{"formula": "Ca4PtZn3", "sg": "Pmm2, orthorhombic", "xc": "r²SCAN", "unscreened intraband plasma energy [eV]": 3.98, "lowest unscreened intraband plasma energy over electric-field directions [eV]": 2.80, "energy of the lowest plasmon mode [eV]": 10.78, "plasmonic figure of merit −ε′/ε″ at 633 nm": 1.0, "absorptance averaged over the solar spectrum in the opaque limit [%]": 32, "light transmittance τv of a 10 nm layer [%]": 44}
{"formula": "Sc2Mo4Al3C3", "sg": "Cmcm, orthorhombic", "xc": "r²SCAN", "unscreened intraband plasma energy [eV]": 2.15, "lowest unscreened intraband plasma energy over electric-field directions [eV]": 1.85, "energy of the lowest plasmon mode [eV]": 17.63, "absorptance averaged over the solar spectrum in the opaque limit [%]": 44, "light transmittance τv of a 10 nm layer [%]": 27, "hyperbolic spectral bandwidth Δ(ħω) [eV]": 0.00}
{"formula": "Tb3Ir2Ge3", "sg": "Cmcm, orthorhombic", "xc": "r²SCAN", "unscreened intraband plasma energy [eV]": 3.01, "lowest unscreened intraband plasma energy over electric-field directions [eV]": 2.36, "energy of the lowest plasmon mode [eV]": 16.17, "absorptance averaged over the solar spectrum in the opaque limit [%]": 50, "light transmittance τv of a 10 nm layer [%]": 34, "hyperbolic spectral bandwidth Δ(ħω) [eV]": 0.00}
{"formula": "Ca2PtZn", "sg": "P4/mmm", "xc": "r²SCAN", "unscreened intraband plasma energy [eV]": 5.70, "lowest unscreened intraband plasma energy over electric-field directions [eV]": 5.43, "energy of the lowest plasmon mode [eV]": 5.43, "plasmonic figure of merit −ε′/ε″ at 633 nm": 1.0, "absorptance averaged over the solar spectrum in the opaque limit [%]": 32, "light transmittance τv of a 10 nm layer [%]": 43}
{"formula": "Mg5Zn3", "sg": "I4/mmm", "xc": "r²SCAN", "unscreened intraband plasma energy [eV]": 7.92, "lowest unscreened intraband plasma energy over electric-field directions [eV]": 7.85, "energy of the lowest plasmon mode [eV]": 11.56, "plasmonic figure of merit −ε′/ε″ at 633 nm": 2.0, "absorptance averaged over the solar spectrum in the opaque limit [%]": 13, "light transmittance τv of a 10 nm layer [%]": 17}
{"formula": "Pt3Cd", "sg": "Pm-3m, cubic", "xc": "r²SCAN", "unscreened intraband plasma energy [eV]": 6.39, "energy of the lowest plasmon mode [eV]": 23.15, "plasmonic figure of merit −ε′/ε″ at 633 nm": 0.53, "absorptance averaged over the solar spectrum in the opaque limit [%]": 29, "light transmittance τv of a 10 nm layer [%]": 22, "absorptive part ε2 of the interband dielectric function averaged from 800 to 2500 nm": 40}
{"formula": "Ca2Ni2Ir", "sg": "C2/c", "xc": "r²SCAN", "unscreened intraband plasma energy [eV]": 2.61, "lowest unscreened intraband plasma energy over electric-field directions [eV]": 2.19, "energy of the lowest plasmon mode [eV]": 9.62, "plasmonic figure of merit −ε′/ε″ at 633 nm": 0.11, "absorptance averaged over the solar spectrum in the opaque limit [%]": 46, "light transmittance τv of a 10 nm layer [%]": 29}
{"formula": "La2ScAl3", "sg": "R-3m, rhombohedral", "xc": "r²SCAN", "unscreened intraband plasma energy [eV]": 2.70, "lowest unscreened intraband plasma energy over electric-field directions [eV]": 2.20, "energy of the lowest plasmon mode [eV]": 12.57, "plasmonic figure of merit −ε′/ε″ at 633 nm": 0.28, "absorptance averaged over the solar spectrum in the opaque limit [%]": 37, "light transmittance τv of a 10 nm layer [%]": 22}
{"formula": "Ce3Al", "sg": "P6_3/mmc, hexagonal", "xc": "r²SCAN", "unscreened intraband plasma energy [eV]": 1.86, "lowest unscreened intraband plasma energy over electric-field directions [eV]": 1.24, "energy of the lowest plasmon mode [eV]": 11.84, "plasmonic figure of merit −ε′/ε″ at 633 nm": 0.22, "absorptance averaged over the solar spectrum in the opaque limit [%]": 36, "light transmittance τv of a 10 nm layer [%]": 17}
{"formula": "Ti3In", "sg": "Pm-3m, cubic", "xc": "r²SCAN", "unscreened intraband plasma energy [eV]": 3.02, "energy of the lowest plasmon mode [eV]": 14.77, "plasmonic figure of merit −ε′/ε″ at 633 nm": 0.27, "absorptance averaged over the solar spectrum in the opaque limit [%]": 44, "light transmittance τv of a 10 nm layer [%]": 26, "absorptive part ε2 of the interband dielectric function averaged from 800 to 2500 nm": 29}
{"formula": "TiPdP", "sg": "P-62m, hexagonal", "xc": "r²SCAN", "unscreened intraband plasma energy [eV]": 2.38, "lowest unscreened intraband plasma energy over electric-field directions [eV]": 1.96, "energy of the lowest plasmon mode [eV]": 18.41, "absorptance averaged over the solar spectrum in the opaque limit [%]": 49, "light transmittance τv of a 10 nm layer [%]": 22, "hyperbolic spectral bandwidth Δ(ħω) [eV]": 0.00}
{"formula": "Hf2SnB", "sg": "R-3m, rhombohedral", "xc": "r²SCAN", "unscreened intraband plasma energy [eV]": 4.37, "lowest unscreened intraband plasma energy over electric-field directions [eV]": 2.49, "energy of the lowest plasmon mode [eV]": 17.20, "absorptance averaged over the solar spectrum in the opaque limit [%]": 45, "light transmittance τv of a 10 nm layer [%]": 23, "hyperbolic spectral bandwidth Δ(ħω) [eV]": 0.00}